DFT results

At the G₀W₀@r²SCAN level, CaVO2 (R-3m) (start: r²SCAN) shows an E$_{g}$ (G0W0/r2SCAN) of 2.87 eV, a minimum spin-conserving direct band gap (r2SCAN+G0W0) of 2.91 eV, a splitting between majority- and minority-spin conduction band minima in r²SCAN-based G0W0 of 0.00 eV and an exchange splitting of the valence band maximum from G₀W₀ on top of r²SCAN of 0.00 eV.